| Compound | System | Method | Remark | Arrhenius activation energy of molecular desorption (250 °C) [eV] | Log10 of the rate constant of molecular desorption in s⁻¹ (150 °C) | Log10 of the rate constant of molecular desorption in s⁻¹ (250 °C) | Log10 of the rate constant of molecular desorption in s⁻¹ (350 °C) | Log10 of the rate constant of molecular desorption in s⁻¹ (450 °C) |
|---|---|---|---|---|---|---|---|---|
| amorphous HfO2 with 6.7 OH per nm², carrying the product of Ru(tmm)(CO)3 → Ru(tmm)(CO)2* + CO | H2 adsorbed, in-plane cell area 1.19 nm² | transition-state theory on optB88-vdW//r2SCAN+rVV10 | not checked against measurements; one patch of a glass that a learned potential made | 0.07 | 12.2 | 12.4 | 12.5 | 12.5 |